First-principles data

compound; space group; system; theory; nearest-neighbor P-F distance (charge state +4) [Å]; P off-site displacement, q = +4 [Å]; nearest-neighbor P-F distance (charge state +3) [Å]; P off-site displacement, q = +3 [Å]; nearest-neighbor P-F distance (charge state +2) [Å]; P off-site displacement, q = +2 [Å]
rutile MgF2; P42/mnm; P on F's site; DD-RSH-CAM; 1.54; 1.53; 1.58; 1.50; 1.64; 1.36